Computed values

According to r²SCAN, the WIrB₄(20-23) surface (P-6m2) has a surface energy of 2.70 J/m2.
According to r²SCAN, the A15 Nb₃Os(310) surface has a surface energy of 2.90 J/m2.
At the r²SCAN level, the YP₅(100) surface (P2₁/m) shows a surface energy of 0.73 J/m2.
According to r²SCAN, the (100) surface of Cu2InBSe4 (I-4) has a surface energy of 0.62 J/m2.
At the r²SCAN level, the cubic Pb₂ScTaO₆(211) surface (Fm-3m) shows a surface energy of 1.02 J/m2.
According to r²SCAN, the Ti₃Cu₄(001) surface (I4/mmm) has a surface energy of 2.18 J/m2.
According to r²SCAN, the TbCd₃(21-30) surface (P6₃/mmc) has a surface energy of 0.97 J/m2.
At the r²SCAN level, the Ba₁₁Sr₄PdO₁₆(100) surface (I4/mmm) shows a surface energy of 0.41 J/m2.
At the r2SCAN+rVV10 level, the (001) surface of Tm2PbTe (I41/amd) shows a surface energy of 0.77 J/m2.
According to LDA, the Zr₆FeBi₂(11-20) surface (P-62m) (spin polarization neglected) has a surface energy of 1.46 J/m2.
According to GGA-PBEsol, the NbGe(100) surface (P2₁3) has a surface energy of 1.93 J/m2.
According to r²SCAN, the ZrPd₅Si(001) surface (P4/mmm) has a surface energy of 1.71 J/m2.
At the r2SCAN+rVV10 level, the (101) surface of ScAsS (P4/nmm) shows a surface energy of 0.79 J/m2.
According to r²SCAN, the AlGeTe₃(10-13) surface (P-31m) has a surface energy of 0.12 J/m2.
At the r²SCAN level, the Hf₂GaGe(012) surface (P2₁/m) shows a surface energy of 1.56 J/m2.
According to r²SCAN, the Zr₂Ni₂Ag(211) surface (P4/mbm) (spin polarization neglected) has a surface energy of 1.79 J/m2.
According to r²SCAN, the Mg₄CdAl₃Cr₄S₁₆(010) surface (P2/m) has a surface energy of 0.74 J/m2.
At the r²SCAN level, the (010) surface of TlAg7Cd16Ga8S32 (Cm) (remark: perhaps lowered by a distortion) shows a surface energy of 0.62 J/m2.
At the r²SCAN level, the (132) surface of MgHg2Se3 (Imm2) shows a surface energy of 0.30 J/m2.
According to r²SCAN, the (102) surface of TaNbV2Ni2 (Amm2) (no spin) has a surface energy of 2.86 J/m2.
At the r²SCAN level, the (01-1) surface of Cu5Au4Al (P-1) shows a surface energy of 1.24 J/m2.
At the r²SCAN level, the Y₄InN₃(21-30) surface (P6₃/mmc) shows a surface energy of 1.46 J/m2.
At the r²SCAN level, the AgCuSe₂(001) surface (P4₂/ncm) shows a surface energy of 0.30 J/m2.
At the r²SCAN level, the (100) surface of LuBi3Ta12O36 (Cm) shows a surface energy of 0.93 J/m2.
At the r²SCAN level, the BaCd₂O₃(031) surface (Pmmn) shows a surface energy of 0.84 J/m2.
According to r²SCAN, the monoclinic FeGe(100) surface has a surface energy of 1.22 J/m2.
At the r²SCAN level, the Ti₄TaV(20-1) surface (C2/m) shows a surface energy of 2.03 J/m2.
According to GGA-PBEsol, the tetragonal AgGaS₂(110) surface has a surface energy of 0.42 J/m2.
According to r²SCAN, the FeNi₄(010) surface (Cmmm) has a surface energy of 2.51 J/m2.
At the r²SCAN level, the Fe₈Al(01-12) surface (R-3) shows a surface energy of 2.50 J/m2.
At the r2SCAN+rVV10 level, the AlI₃Cl₆(101) surface (C2/c) shows a surface energy of 0.18 J/m2.
According to r²SCAN, the (112) surface of Ga2AlSb3 (I-4m2) has a surface energy of 0.68 J/m2.